DFT results

Within r2SCAN, YFeGe (P4/nmm) (remark: the magnetic order is undecided) is found to have a net magnetic moment μ of 0.92 μB per atom.
AuGeNbO5 (Pca21) was studied in r2SCAN, where its formation enthalpy equals -1.88 eV/atom.
Within r2SCAN, Y2Ge3N4 (Imm2) is found to have a calculated electronic band gap of 0.00 eV.
Within r2SCAN+U, Fe8Ga3O16 (Cmc21) (remark: the magnetic order is undecided) is found to have a net magnetic moment μ of 0.00 μB per atom.
InMo(BO3)2 (C2/c) was studied in r2SCAN, where its maximum altermagnetic spin splitting equals 0.06 eV, its avg. altermagnetic splitting ΔE_avg equals 0.017 eV and its energy gain of the most stable altermagnetic configuration over the lowest non-altermagnetic one equals 0.6 meV per magnetic atom.
Nb3CrGaN (P213) (double counting: fixed, bands: r2scan, kelvin: 600) was studied in r2SCAN+DMFT at 600 K with a fixed double counting, paramagnetic, where its PM-state E_gap (DMFT) equals 0.0 eV, its long-time local moment from DMFT equals 1.78 μB and its instantaneous local moment (DFT+DMFT) equals 2.7 μB.
Within r2SCAN, ZrNbSi2 (Pmc21) is found to have a volume of 16.4 Å^3/atom.
LaMg2MnGaP4 (P21/m) was studied in r2SCAN+rVV10, where its largest local moment equals 3.16 μB, its net magnetization equals 0.00 T and its energy change from FM to the most stable non-FM ordering equals -131 meV per magnetic atom.